Calculated properties

compound & system & functional & remark & result \\
\hline
elementary step Ta(HBr)(NH$_{2}$)Br$_{4}$(ad) → Ta(NH$_{2}$)Br$_{4}$(ad) + HBr(ad) on ε-TaN(10$\bar{1}$1) terminated by N atoms & - & harmonic transition-state theory on rev-vdW-DF2 & this method missed its lab check on barriers; only an estimate, as no saddle converged; a reactant or product has no intact minimum; further bonds break past the saddle & log10 k$_{f}$(200 °C) in s⁻¹ 12.4; log10 k$_{f}$(300 °C) in s⁻¹ 12.4; log10 k$_{f}$(400 °C) in s⁻¹ 12.4 \\
MoO(OH)Cl$_{2}$* → MoO$_{2}$Cl$_{2}$* + H* on the Si-terminated (10$\bar{1}$1) surface of hexagonal MoSi$_{2}$ & - & harmonic transition-state theory on r2SCAN+rVV10//rev-vdW-DF2 & the same calculation in rev-vdW-DF2 missed its lab check on barriers & log10 k$_{f}$(200 °C) in s⁻¹ 7.4; log10 k$_{f}$(300 °C) in s⁻¹ 8.3; log10 k$_{f}$(400 °C) in s⁻¹ 9.0; log10 of the reverse reaction rate per site in s⁻¹ at unit coverages and 300 °C 0.8 \\
surface reaction Mo(HI)(NH)I$_{2}$(ads) → Mo(NH)I$_{2}$(ads) + HI(ads) on Mo/N-terminated β-Mo$_{2}$N(001) & - & harmonic transition-state theory on RPBE//rev-vdW-DF2 & a bond is so stretched that an adsorbate may be little more than its pieces; the program warned about an electronic state; the path may not begin at the reactant's pose; only an estimate, as no saddle converged & log10 k$_{f}$(200 °C) in s⁻¹ 9.9; log10 k$_{f}$(300 °C) in s⁻¹ 10.4; log10 k$_{f}$(400 °C) in s⁻¹ 10.7 \\
reaction Rh(MeCp)* + O* → Rh* + cyclo[C(CH3)(O)CHCHCHCH]* on Rh(211) & - & harmonic transition-state theory on rev-vdW-DF2 & this method missed its lab check on barriers; the saddle is only one stage's, and another may be higher; a much lower path may exist; DFT didn't follow the whole path & log10 of the forward rate constant in site⁻¹ s⁻¹ at 200 °C and unit coverages -9.9; log10 of the forward rate constant in site⁻¹ s⁻¹ at 300 °C and unit coverages -5.9; log10 of the forward rate constant in site⁻¹ s⁻¹ at 400 °C and unit coverages -3.1; log10 of the reverse reaction rate per site in s⁻¹ at unit coverages and 300 °C 4.2 \\
SiH$_{3}$SiH$_{2}$* → SiH$_{3}$* + SiH$_{2}$* on Si-terminated PtSi(011) (b < a < c) & - & harmonic transition-state theory on RPBE//rev-vdW-DF2 & - & log10 k$_{f}$(200 °C) in s⁻¹ 3.3; log10 k$_{f}$(300 °C) in s⁻¹ 4.9; log10 k$_{f}$(400 °C) in s⁻¹ 6.1; log10 of the reverse reaction rate per site in s⁻¹ at unit coverages and 300 °C 2.9 \\
reaction Ru(CH3)Cp(CO)2* → RuCp(CO)2* + CH3* on Ru(0001) & - & harmonic transition-state theory on r2SCAN+rVV10//rev-vdW-DF2 & the same calculation in rev-vdW-DF2 missed its lab check on barriers; it probably has a faster way to split & log10 k$_{f}$(200 °C) in s⁻¹ 9.3; log10 k$_{f}$(300 °C) in s⁻¹ 9.9; log10 k$_{f}$(400 °C) in s⁻¹ 10.4; log10 of the reverse reaction rate per site in s⁻¹ at unit coverages and 300 °C -2.7; log10 γ at 300 °C, γ = reaction probability per gas-surface collision 0.0 \\
breakup of surface-bound SiBr$_{3}$Cl into surface-bound SiBr$_{3}$ and Cl fragments on (021)-oriented, Si-terminated C49 TiSi$_{2}$ (crystal axes chosen so that a < c < b) & - & harmonic transition-state theory on rev-vdW-DF2 & this method missed its lab check on barriers & log10 k$_{f}$(200 °C) in s⁻¹ 7.3; log10 k$_{f}$(300 °C) in s⁻¹ 8.2; log10 k$_{f}$(400 °C) in s⁻¹ 8.9; log10 of the reverse reaction rate per site in s⁻¹ at unit coverages and 300 °C -2.9; log10 γ at 300 °C, γ = reaction probability per gas-surface collision -5.3 \\
CC(O)O* → CCO* + O* on Cu(111) & - & harmonic transition-state theory on optB88-vdW//rev-vdW-DF2 & the same calculation in rev-vdW-DF2 missed its lab check on barriers & log10 k$_{f}$(200 °C) in s⁻¹ 9.6; log10 k$_{f}$(300 °C) in s⁻¹ 10.2; log10 k$_{f}$(400 °C) in s⁻¹ 10.6; log10 of the reverse reaction rate per site in s⁻¹ at unit coverages and 300 °C 2.1 \\
reaction cyclo[CCCHCHCH]* → CHCHCHCC* on Al-terminated θ-CuAl2(001) & - & harmonic transition-state theory on RPBE//rev-vdW-DF2 & the surface itself rearranges & log10 k$_{f}$(200 °C) in s⁻¹ -4.2; log10 k$_{f}$(300 °C) in s⁻¹ -1.1; log10 k$_{f}$(400 °C) in s⁻¹ 1.1 \\
reaction MoOF$_{4}$* + B* → MoOF$_{3}$* + BF* on the Mo(110) surface & - & harmonic transition-state theory on r2SCAN+rVV10//rev-vdW-DF2 & the same calculation in rev-vdW-DF2 missed its lab check on barriers & log10 of the forward rate constant in site⁻¹ s⁻¹ at 200 °C and unit coverages 5.3; log10 of the forward rate constant in site⁻¹ s⁻¹ at 300 °C and unit coverages 6.6; log10 of the forward rate constant in site⁻¹ s⁻¹ at 400 °C and unit coverages 7.6; log10 of the reverse reaction rate per site in s⁻¹ at unit coverages and 300 °C -1.0 \\
SiHI* dissociation to SiH* and I* on NiSi(010) with mixed Ni/Si termination (indexed with b < a < c) & - & harmonic transition-state theory on rev-vdW-DF2 & this method missed its lab check on barriers & log10 k$_{f}$(200 °C) in s⁻¹ 11.0; log10 k$_{f}$(300 °C) in s⁻¹ 11.3; log10 k$_{f}$(400 °C) in s⁻¹ 11.5; log10 of the reverse reaction rate per site in s⁻¹ at unit coverages and 300 °C 8.1 \\
SiH$_{2}$CH$_{2}$CHCH$_{2}$* → CH$_{2}$CHCH$_{2}$* + SiH$_{2}$* on Si-terminated IrSi(011) (b < a < c) & - & harmonic transition-state theory on r2SCAN+rVV10//rev-vdW-DF2 & the same calculation in rev-vdW-DF2 missed its lab check on barriers & log10 k$_{f}$(200 °C) in s⁻¹ 4.6; log10 k$_{f}$(300 °C) in s⁻¹ 6.4; log10 k$_{f}$(400 °C) in s⁻¹ 7.6; log10 of the reverse reaction rate per site in s⁻¹ at unit coverages and 300 °C 4.7 \\
reaction CHCHCCH* + O* → CHCCHC* + OH* on the Ir(211) surface & - & harmonic transition-state theory on rev-vdW-DF2 & this method missed its lab check on barriers & log10 of the forward rate constant in site⁻¹ s⁻¹ at 200 °C and unit coverages 0.5; log10 of the forward rate constant in site⁻¹ s⁻¹ at 300 °C and unit coverages 2.7; log10 of the forward rate constant in site⁻¹ s⁻¹ at 400 °C and unit coverages 4.3; log10 of the reverse reaction rate per site in s⁻¹ at unit coverages and 300 °C 4.5 \\
Al(C$_{2}$H$_{5}$)(acac)* → Al(C$_{2}$H$_{5}$)* + acac* on NiAl(110) (Al/Ni termination) & acac: acetylacetonate & harmonic transition-state theory on optB88-vdW//rev-vdW-DF2 & the same calculation in rev-vdW-DF2 missed its lab check on barriers & log10 k$_{f}$(200 °C) in s⁻¹ 1.5; log10 k$_{f}$(300 °C) in s⁻¹ 3.5; log10 k$_{f}$(400 °C) in s⁻¹ 5.0; log10 of the reverse reaction rate per site in s⁻¹ at unit coverages and 300 °C 10.5 \\
dissociation of adsorbed CO into C and O adatoms on the Si-terminated NbSi$_{2}$(10$\bar{1}$2) surface & - & harmonic transition-state theory on optB88-vdW//rev-vdW-DF2 & the same calculation in rev-vdW-DF2 missed its lab check on barriers & log10 k$_{f}$(200 °C) in s⁻¹ 1.3; log10 k$_{f}$(300 °C) in s⁻¹ 3.1; log10 k$_{f}$(400 °C) in s⁻¹ 4.4; log10 γ at 300 °C, γ = reaction probability per gas-surface collision -1.0 \\
SiH$_{3}$F(a) → SiH$_{2}$F(a) + H(a) on the (110) face of CsCl-prototype RuSi terminated by both Ru and Si & - & harmonic transition-state theory on optB88-vdW//rev-vdW-DF2 & the same calculation in rev-vdW-DF2 missed its lab check on barriers; it probably has a faster way to split & log10 k$_{f}$(200 °C) in s⁻¹ 10.0; log10 k$_{f}$(300 °C) in s⁻¹ 10.6; log10 k$_{f}$(400 °C) in s⁻¹ 11.1; log10 of the reverse reaction rate per site in s⁻¹ at unit coverages and 300 °C 10.1; log10 γ at 300 °C, γ = reaction probability per gas-surface collision 0.0 \\
dissociation of adsorbed CH$_{3}$CH$_{2}$CH$_{2}$C into CH$_{3}$CH$_{2}$CHC* and H* on Al-terminated Al$_{3}$Ti(110) & - & harmonic transition-state theory on r2SCAN+rVV10//rev-vdW-DF2 & the same calculation in rev-vdW-DF2 missed its lab check on barriers & log10 k$_{f}$(200 °C) in s⁻¹ 8.2; log10 k$_{f}$(300 °C) in s⁻¹ 9.0; log10 k$_{f}$(400 °C) in s⁻¹ 9.6; log10 of the reverse reaction rate per site in s⁻¹ at unit coverages and 300 °C 10.5 \\
reaction ScCp2Cl* + H* → ScCpCl* + CpH* on Al/Sc-terminated Al3Sc(111) & - & harmonic transition-state theory on rev-vdW-DF2 & this method missed its lab check on barriers; DFT didn't follow the whole path; an earlier saddle may be higher & log10 of the forward rate constant in site⁻¹ s⁻¹ at 200 °C and unit coverages 6.4; log10 of the forward rate constant in site⁻¹ s⁻¹ at 300 °C and unit coverages 7.4; log10 of the forward rate constant in site⁻¹ s⁻¹ at 400 °C and unit coverages 8.2; log10 of the reverse reaction rate per site in s⁻¹ at unit coverages and 300 °C 9.0 \\
the reaction Ti(HI)(NH)I3* → Ti(NH)I3* + HI* on N/Ti-terminated TiN(100) & - & harmonic transition-state theory on rev-vdW-DF2 & this method missed its lab check on barriers; the barrier may be far too high, as the path may not begin at the reactant's lowest pose; only an estimate, as no saddle converged & log10 k$_{f}$(200 °C) in s⁻¹ 3.3; log10 k$_{f}$(300 °C) in s⁻¹ 4.8; log10 k$_{f}$(400 °C) in s⁻¹ 5.8; log10 of the reverse reaction rate per site in s⁻¹ at unit coverages and 300 °C 3.6 \\
the reaction Co(PF3)4* → Co(PF3)3* + PF3* on Al/Co-terminated CoAl(110) & - & harmonic transition-state theory on optB88-vdW//rev-vdW-DF2 & the same calculation in rev-vdW-DF2 missed its lab check on barriers & log10 k$_{f}$(200 °C) in s⁻¹ 10.3; log10 k$_{f}$(300 °C) in s⁻¹ 10.8; log10 k$_{f}$(400 °C) in s⁻¹ 11.2; log10 of the reverse reaction rate per site in s⁻¹ at unit coverages and 300 °C -3.7 \\
CH$_{3}$CH$_{2}$OH* → CH$_{3}$CH$_{2}$O* + H* on W(110) & - & harmonic transition-state theory on RPBE//rev-vdW-DF2 & - & log10 k$_{f}$(200 °C) in s⁻¹ 9.4; log10 k$_{f}$(300 °C) in s⁻¹ 10.0; log10 k$_{f}$(400 °C) in s⁻¹ 10.4; log10 of the reverse reaction rate per site in s⁻¹ at unit coverages and 300 °C -1.1; log10 γ at 300 °C, γ = reaction probability per gas-surface collision -4.4 \\